When the indium-iron pair (In_Si–Fe_i) in Si (charge 0, spin 3/2, about C2v symmetry, nucleus: Si with 4 Si at 2.34 to 2.41 Å and 1 Fe at 2.78 Å, 2.78 Å from the atom with the most spin, mean of 4 alike) is calculated with DD-PBE0 on HSE06 geometries, the net spin on the atom (in its Voronoi cell) is -0.009 electrons.